amorphous SnO2-Ga2O3-In2O3 (19.5 mol% Ga2O3 and 10.4 mol% In2O3, balance SnO2) | r2SCAN with HSE06's shift (remark: a learned potential made the glass) | calculated Tauc gap 2.433 eV | refractive index at 633 nm 2.037